Within r²SCAN+rVV10 shifted to the HSE06 gap, Cs$_3$PaTe$_4$ (Cmmm) is found to have a refractive index in the long-wavelength limit of 2.35, an optical dielectric constant of 5.54, a real refractive index (589 nm) of 2.75, a Δn (long-wavelength limit) of 0.240, a birefringence value (Δn) at λ = 589 nm of 0.395 and an optical absorption edge at 1 μm⁻¹ (direct transitions only) of 1.80 eV. NiPtHfO$_6$ (P4$_2$nm) was studied in r²SCAN+U shifted to the HSE06 gap, where its refractive index in the long-wavelength limit equals 4.75, its optical dielectric constant equals 22.6, its real refractive index (589 nm) equals 1.49, its Δn (long-wavelength limit) equals 0.537, its birefringence value (Δn) at λ = 589 nm equals 0.255 and its optical absorption edge at 1 μm⁻¹ (direct transitions only) equals 0.71 eV. Within r²SCAN shifted to the HSE06 gap, Na$_5$TbMo$_4$O$_{16}$ (I4$_1$/a) is found to have a refractive index in the long-wavelength limit of 1.90, an optical dielectric constant of 3.61, a real refractive index (589 nm) of 1.94, a Δn (long-wavelength limit) of 0.003, a birefringence value (Δn) at λ = 589 nm of 0.004 and an Abbe no. of 30. KSrVCl$_6$ (P-31c) was studied in r²SCAN+U+rVV10 shifted to the HSE06 gap, where its refractive index in the long-wavelength limit equals 1.68, its optical dielectric constant equals 2.83, its real refractive index (589 nm) equals 1.71, its Δn (long-wavelength limit) equals 0.021, its birefringence value (Δn) at λ = 589 nm equals 0.021 and its Abbe no. equals 29. C$_{13}$H$_{14}$N$_2$O$_4$S$_2$ (P2$_1$) was studied in r²SCAN+rVV10 shifted to the HSE06 gap, where its refractive index in the long-wavelength limit equals 1.76, its optical dielectric constant equals 3.11, its real refractive index (589 nm) equals 1.80, its Δn (long-wavelength limit) equals 0.092, its birefringence value (Δn) at λ = 589 nm equals 0.105 and its Abbe no. equals 26. Sr$_3$CdIrO$_6$ (R-3c) was studied in r²SCAN shifted to the HSE06 gap, where its refractive index in the long-wavelength limit equals 2.46, its optical dielectric constant equals 6.08, its Δn (long-wavelength limit) equals 0.565, its birefringence value (Δn) at λ = 589 nm equals 1.331, its optical absorption edge at 1 μm⁻¹ (direct transitions only) equals 1.45 eV and its calculated energy difference ΔE (absorption onset minus band gap) equals 0.17 eV. Tl3VS4 (I-43m) was studied in r²SCAN+rVV10 shifted to the HSE06 gap, where its refractive index in the long-wavelength limit equals 2.77, its optical dielectric constant equals 7.69, its real refractive index (589 nm) equals 3.11, its optical absorption edge at 1 μm⁻¹ (direct transitions only) equals 2.73 eV, its calculated energy difference ΔE (absorption onset minus band gap) equals 0.00 eV and its optical absorption edge at 10 μm⁻¹ (direct transitions only) equals 2.88 eV. RbMnSbI6 (P312) was studied in r²SCAN+U+rVV10 shifted to the HSE06 gap, where its refractive index in the long-wavelength limit equals 2.24, its optical dielectric constant equals 5.03, its real refractive index (589 nm) equals 2.45, its Δn (long-wavelength limit) equals 0.081, its birefringence value (Δn) at λ = 589 nm equals 0.128 and its Abbe no. equals 6.8. Within r²SCAN+rVV10 shifted to the HSE06 gap, Gd$_2$O$_2$IBr (P4mm) is found to have a refractive index in the long-wavelength limit of 2.07, an optical dielectric constant of 4.27, a real refractive index (589 nm) of 2.12, a Δn (long-wavelength limit) of 0.094, a birefringence value (Δn) at λ = 589 nm of 0.102 and an Abbe no. of 32. K2NpSnS4 (P2/m) was studied in r²SCAN+rVV10 shifted to the HSE06 gap, where its refractive index in the long-wavelength limit equals 2.56, its optical dielectric constant equals 6.57, its real refractive index (589 nm) equals 2.61, its Δn (long-wavelength limit) equals 0.502, its birefringence value (Δn) at λ = 589 nm equals 0.409 and its optical absorption edge at 1 μm⁻¹ (direct transitions only) equals 1.35 eV. Within r²SCAN shifted to the HSE06 gap, LiSrBS$_3$ (Pnma) is found to have a refractive index in the long-wavelength limit of 2.11, an optical dielectric constant of 4.44, a real refractive index (589 nm) of 2.18, a Δn (long-wavelength limit) of 0.129, a birefringence value (Δn) at λ = 589 nm of 0.155 and an Abbe no. of 19. Within r²SCAN+rVV10 shifted to the HSE06 gap, CePuH2Cl4 (P-6m2) is found to have a refractive index in the long-wavelength limit of 1.86, an optical dielectric constant of 3.46, a real refractive index (589 nm) of 1.89, a Δn (long-wavelength limit) of 0.126, a birefringence value (Δn) at λ = 589 nm of 0.143 and an Abbe no. of 39. Within r²SCAN shifted to the HSE06 gap, In2SnO5 (Cmcm) is found to have a refractive index in the long-wavelength limit of 1.90, an optical dielectric constant of 3.59, a real refractive index (589 nm) of 1.94, a Δn (long-wavelength limit) of 0.039, a birefringence value (Δn) at λ = 589 nm of 0.042 and an Abbe no. of 24. Within r²SCAN shifted to the HSE06 gap, CdMnPa$_2$O$_8$ (C2) is found to have a refractive index in the long-wavelength limit of 2.35, an optical dielectric constant of 5.53, a real refractive index (589 nm) of 2.47, a Δn (long-wavelength limit) of 0.090, a birefringence value (Δn) at λ = 589 nm of 0.099 and an Abbe no. of 15. KNa2Bi (Fm-3m) was studied in r²SCAN+rVV10 shifted to the HSE06 gap, where its refractive index in the long-wavelength limit equals 3.07, its optical dielectric constant equals 9.40, its real refractive index (589 nm) equals 3.62, its optical absorption edge at 1 μm⁻¹ (direct transitions only) equals 0.62 eV, its calculated energy difference ΔE (absorption onset minus band gap) equals 0.09 eV and its optical absorption edge at 10 μm⁻¹ (direct transitions only) equals 1.97 eV. Within r²SCAN+rVV10 shifted to the HSE06 gap, Cs3AcV2S8 (P-3m1) is found to have a refractive index in the long-wavelength limit of 2.30, an optical dielectric constant of 5.28, a real refractive index (589 nm) of 2.66, a Δn (long-wavelength limit) of 0.046, a birefringence value (Δn) at λ = 589 nm of 0.027 and an optical absorption edge at 1 μm⁻¹ (direct transitions only) of 2.34 eV. MnSnF$_4$ (C2/c) was studied in r²SCAN+U shifted to the HSE06 gap, where its refractive index in the long-wavelength limit equals 1.76, its optical dielectric constant equals 3.08, its real refractive index (589 nm) equals 1.80, its Δn (long-wavelength limit) equals 0.014, its birefringence value (Δn) at λ = 589 nm equals 0.015 and its Abbe no. equals 26. Li$_4$CrF$_7$ (F-43m) was studied in r²SCAN+U shifted to the HSE06 gap, where its refractive index in the long-wavelength limit equals 1.38, its optical dielectric constant equals 1.91, its real refractive index (589 nm) equals 1.39, its Abbe no. equals 78, its optical absorption edge at 1 μm⁻¹ (direct transitions only) equals 8.13 eV and its calculated energy difference ΔE (absorption onset minus band gap) equals 2.45 eV. Within r²SCAN+rVV10 shifted to the HSE06 gap, K4Au2BiAs (Amm2) is found to have a refractive index in the long-wavelength limit of 2.78, an optical dielectric constant of 7.71, a real refractive index (589 nm) of 3.66, a Δn (long-wavelength limit) of 0.620, a birefringence value (Δn) at λ = 589 nm of 1.341 and an optical absorption edge at 1 μm⁻¹ (direct transitions only) of 1.91 eV. Within r²SCAN shifted to the HSE06 gap, In$_2$SnMoO$_8$ (Cmmm) is found to have a refractive index in the long-wavelength limit of 2.26, an optical dielectric constant of 5.11, a real refractive index (589 nm) of 2.39, a Δn (long-wavelength limit) of 0.252, a birefringence value (Δn) at λ = 589 nm of 0.291 and an optical absorption edge at 1 μm⁻¹ (direct transitions only) of 3.07 eV. Cs$_2$CdPdCl$_6$ (I4/mmm) was studied in r²SCAN+rVV10 shifted to the HSE06 gap, where its refractive index in the long-wavelength limit equals 2.02, its optical dielectric constant equals 4.10, its real refractive index (589 nm) equals 2.40, its Δn (long-wavelength limit) equals 0.026, its birefringence value (Δn) at λ = 589 nm equals 0.309 and its optical absorption edge at 1 μm⁻¹ (direct transitions only) equals 2.26 eV. C3H5N5O3Zn (Cc) was studied in r²SCAN+rVV10 shifted to the HSE06 gap, where its refractive index in the long-wavelength limit equals 1.69, its optical dielectric constant equals 2.86, its real refractive index (589 nm) equals 1.71, its Δn (long-wavelength limit) equals 0.238, its birefringence value (Δn) at λ = 589 nm equals 0.254 and its Abbe no. equals 44. Mg$_2$WMoO$_6$ (P1) was studied in r²SCAN+U shifted to the HSE06 gap, where its refractive index in the long-wavelength limit equals 2.27, its optical dielectric constant equals 5.16, its real refractive index (589 nm) equals 2.50, its Δn (long-wavelength limit) equals 0.043, its birefringence value (Δn) at λ = 589 nm equals 0.267 and its optical absorption edge at 1 μm⁻¹ (direct transitions only) equals 1.59 eV. Sr$_2$YAlTe$_5$ (Cmc2$_1$) was studied in r²SCAN+rVV10 shifted to the HSE06 gap, where its refractive index in the long-wavelength limit equals 2.66, its optical dielectric constant equals 7.06, its real refractive index (589 nm) equals 2.98, its Δn (long-wavelength limit) equals 0.058, its birefringence value (Δn) at λ = 589 nm equals 0.171 and its optical absorption edge at 1 μm⁻¹ (direct transitions only) equals 2.09 eV.